Computed values

- orthorhombic indium monoselenide (InSe) (Pnnm), (010)-oriented surface, 5.6 Å thick film: PBE mean distance to the nearest neighbour 2.800 Å, distance between the film's outermost nuclei 3.031 Å, shortest distance between two atoms 2.800 Å
- InGaTe2 (R-3m), (11-20) surface, 4.2 Å film: LDA mean distance to the nearest neighbour 2.764 Å, distance between the film's outermost nuclei 2.573 Å, shortest distance between two atoms 2.646 Å
- orthorhombic ScNbSi2 (Pmn21), (010)-oriented surface, 6.9 Å thick film: PBE mean distance to the nearest neighbour 2.493 Å, distance between the film's outermost nuclei 5.305 Å, shortest distance between two atoms 2.400 Å
- Ti2CN (Pmmn), (001) surface, 6.0 Å film: PBEsol mean distance to the nearest neighbour 2.009 Å, distance between the film's outermost nuclei 4.500 Å, shortest distance between two atoms 1.975 Å